First-principles data

Crystal; Symmetry; Case; Method; Remark; Electron band mass [m_e]
monoclinic Cl6InTl; C2, monoclinic; ε_biax = -3.6% in the (001) plane, all other strains zero; rev-vdW-DF2; -; 0.61
C4Cl3CoO4Si; R3; +1.5% uniaxial strain along [11-20], other dimensions held; vdW-DF-cx; doubtful; 8.18
trigonal PtS6SnZr; P3m1, trigonal; biaxial ε_∥ = +0.5%, (0001) plane; HSE06+D3; -; 0.61
KAgGe2H6; Pm; -; GGA-PBEsol; -; 0.74
tetragonal Fe2NiPtSn4Ta4; I-4, tetragonal; -; r²SCAN; -; 0.81
monoclinic C4H8N2O3; P21, monoclinic; 3 GPa; vdW-DF3-opt1; -; 2.70
trigonal Cd3Mg3Se2Te4; P3m1, trigonal; -; GGA-PBEsol; -; 0.12
rhombohedral C7Si5Ti2; R3m, rhombohedral; ε_biax = -2.25% in the (0001) plane, all other strains zero; GGA-PBEsol; -; 0.54